Calculated properties

- TiSn₃S₇Se (R3m, #160): HSE06 hybrid DFT computed energy band gap 1.3 eV